First-principles data

Within r2SCAN, tetragonal ordered ZrSn0.5Si0.5Te (space group P-4m2, No. 115) is found to have a C11 of 168 GPa, a C12 of 61.7 GPa, a C13 of 64.2 GPa, a C33 of 113 GPa, a C44 of 65.0 GPa and a C66 of 89.2 GPa. Mg2SeS (space group P-4m2) was studied in r2SCAN, where its C11 equals 87.2 GPa, its C12 equals 29.1 GPa, its C13 equals 47.3 GPa, its C33 equals 67.9 GPa, its C44 equals 28.5 GPa and its C66 equals 11.0 GPa. monoclinic SrLaCuGaO5 (space group Cc, No. 9) was studied in r2SCAN, where its C44 equals 67.7 GPa, its C55 equals 54.4 GPa, its C66 equals 58.0 GPa, its C15 equals 3.4 GPa, its C25 equals 3.8 GPa and its C35 equals -8.9 GPa. Within r2SCAN+rVV10, Ag2MgTiSe4 (space group I-4) is found to have a C16 of 0.4 GPa. monoclinic AgAsO2 (space group C2, No. 5) was studied in r2SCAN, where its C11 equals 80.3 GPa, its C12 equals 36.7 GPa, its C13 equals 40.8 GPa, its C22 equals 72.8 GPa, its C23 equals 30.3 GPa and its C33 equals 75.1 GPa. Within r2SCAN+rVV10, monoclinic BaTe2 (space group C2/m, No. 12) (remark: elastically unstable) is found to have a C11 of 42.3 GPa, a C12 of 7.0 GPa, a C13 of 2.5 GPa, a C22 of 54.5 GPa, a C23 of 21.8 GPa and a C33 of 54.4 GPa. rhombohedral SrCu (space group R-3m, No. 166) was studied in r2SCAN+rVV10, where its C11 equals 57.0 GPa, its C12 equals 22.5 GPa, its C13 equals 12.3 GPa, its C33 equals 36.4 GPa, its C44 equals 6.9 GPa and its C14 equals 2.6 GPa. orthorhombic CaRhSi2 (space group Cmcm, No. 63) was studied in r2SCAN (remark: elastically unstable), where its C11 equals 149 GPa, its C12 equals 77.3 GPa, its C13 equals 64.7 GPa, its C22 equals 194 GPa, its C23 equals 101 GPa and its C33 equals 157 GPa. Within r2SCAN+rVV10, orthorhombic Cs3CuCl5 (space group Ibam, No. 72) is found to have a C44 of 11.3 GPa, a C55 of 9.7 GPa and a C66 of 8.8 GPa. monoclinic Li9Al4 (space group C2/m, No. 12) was studied in r2SCAN, where its C44 equals 48.1 GPa, its C55 equals 33.7 GPa, its C66 equals 11.3 GPa, its C15 equals 3.4 GPa, its C25 equals 5.4 GPa and its C35 equals -9.8 GPa. monoclinic Y3Pt4Zn2 (space group C2/m, No. 12) was studied in r2SCAN, where its C11 equals 122 GPa, its C12 equals 124 GPa, its C13 equals 89.9 GPa, its C22 equals 181 GPa, its C23 equals 106 GPa and its C33 equals 138 GPa. orthorhombic CrBON (space group Pmc2_1, No. 26) was studied in r2SCAN, where its C11 equals 464 GPa, its C12 equals 107 GPa, its C13 equals 28.5 GPa, its C22 equals 579 GPa, its C23 equals 73.6 GPa and its C33 equals 311 GPa. tetragonal Sr2MnMoO6 (space group I4/m, No. 87) was studied in r2SCAN+U, where its C16 equals 13.2 GPa. monoclinic C4H9CuNO3 (space group P2_1/c, No. 14) was studied in r2SCAN+rVV10, where its C46 equals -1.2 GPa. orthorhombic Ti5VC3 (space group Cmmm, No. 65) was studied in r2SCAN, where its C11 equals 396 GPa, its C12 equals 83.2 GPa, its C13 equals 109 GPa, its C22 equals 410 GPa, its C23 equals 106 GPa and its C33 equals 394 GPa. Within r2SCAN, Y7Ga3N2 (space group Cmmm) (remark: elastically unstable) is found to have a C44 of -3.6 GPa, a C55 of 59.7 GPa and a C66 of 46.4 GPa.